Computed values

compound, space group, case, functional, theoretical band gap [eV]
RuIr2CuAl4, P4mm, -, DFT-HSE06, 0.0
BeSiP2, I-42d, -, DFT-r2SCAN, 1.5
BaSrCdAs2, Cmc21, -3% biaxial strain in the (001) plane, DFT-HSE06, 1.2
WTiGe2, P-6m2, -, DFT-HSE06, 0.0
GeIBr2, C2/m, under 2 GPa pressure, MS1, 2.4
BaSiO3, R-3m, under biaxial strain of +1.2% in the (11-20) plane, DFT-HSE06, 5.1
BaC2N2S2, C2/c, -, DFT-HSE06, 5.2
Rb4MgP2, R-3m, -, DFT-HSE06, 1.0